Within r2SCAN, Ba2TbSbO6 (Fm-3m) is found to have a formation energy of -3.0 eV per atom.

P2O2F4 (P-1) was studied in HSE06, where its theoretical least direct gap equals 7.14 eV.

CsRbO (Pmmn, orthorhombic) was studied in r2SCAN+rVV10, where its density equals 4.50 g/cm³ and its cohesive energy equals 2.61 eV/atom.

Within r2SCAN, Ba2LuTaO6 (I4/mmm) is found to have a theoretical band gap of 3.7 eV.